{"formula": "La₄PO₄Cl", "sg": "C2/m", "xc": "PBE", "mean distance from the La site to its 4 nearest neighbours [Å]": 2.378}